Computed values

* monoclinic bismuth manganese trioxide (C2/c): r2SCAN+U Pugh's ductility index (B/G) 1.80, longitudinal elastic wave velocity (v_l) 4.70 km/s, shear sound velocity 2.66 km/s, Debye velocity 2.95 km/s, Debye temp. 379 K, amorphous limit of the lattice thermal conductivity 1.0 W m⁻¹ K⁻¹
* AuBaSn2 (Cmcm): DFT (r2SCAN) tin 5p occupation number per atom 3.1, Sn 5p-band center vs. E_F (occupied states) -2.93 eV
* Cr2NiO24P6V3 (P1): r2SCAN+U elastic stiffness constant C11 226 GPa, elastic stiffness constant C12 114 GPa, elastic stiffness constant C13 113 GPa, elastic stiffness constant C22 236 GPa, elastic stiffness constant C23 133 GPa, elastic stiffness constant C33 247 GPa
* LaO8P2V (C2): hybrid DFT (HSE06) maximum absolute local magnetic moment on V (atomic-sphere integration) 1.51 μ_B
* FeB-type hafnium monoboride: DFT (r2SCAN) intensity reflection coefficient at 450 nm 42 %, intensity reflection coefficient at 550 nm 42 %, intensity reflection coefficient at 633 nm 42 %, intensity reflection coefficient at 650 nm 42 %
* YGeBi (Cmcm): r2SCAN+rVV10 interband ε_2 at 0.5 eV 79, interband ε_2 at 0.75 eV 37, interband ε_2 at 1 eV 28, interband ε_2 at 1.25 eV 21, interband ε_2 at 1.5 eV 18, interband ε_2 at 2 eV 17
* CrO6Rh2 (P-31m): DFT (r2SCAN) mean atoms-in-molecules (AIM) basin volume for Cr 7.2 Å^3, mean atoms-in-molecules (AIM) basin volume for Rh 10.3 Å^3, mean atoms-in-molecules (AIM) basin volume for O 10.2 Å^3
* AlFe3Y2 (P6_3/mmc): DFT (r2SCAN) ε′(633 nm) 0.91, imaginary part of the dielectric constant at a wavelength of 633 nm 20
* Ca3LaSn2 (Pmc2_1): DFT (r2SCAN) calculated energy band gap 0.00 eV
* Mg2Pd3Sc3 (P6_3/mcm): DFT (r2SCAN) 400–700 nm absorption cross section per volume of a sphere in water in the small-particle limit 25 μm²/μm³, 700–1350 nm absorption cross section per volume of a sphere in water in the small-particle limit 4.4 μm²/μm³
* AuC2GaSc4 (P-6m2): DFT (r2SCAN) formation energy -0.67 eV per atom
* K2Na2P2S6 (C2/m): r2SCAN+rVV10 magnitude of C_Q(Na) 0.138 MHz, highest Na NQR frequency 0.069 MHz, EFG tensor eigenvalue V_zz for P -0.56 ×10²¹ V/m², asymmetry parameter η of the P EFG tensor 0.52
* NaFe3(SO4)2(OH)6 (C2): r2SCAN+U ΔE to next VB (same spin) 0.24 eV
* NbPt8Ta2 (C2/m): DFT (r2SCAN) interband ε_2 at 3 eV 27, interband ε_2 at 5 eV 12
* NaZn(OH)3·3H2O (P-1): hybrid DFT (HSE06) calculated energy band gap 5.63 eV
* AgZnGaSe3 (Cm): hybrid DFT (HSE06) calculated smallest direct gap 1.18 eV, calculated band gap with SOC 1.14 eV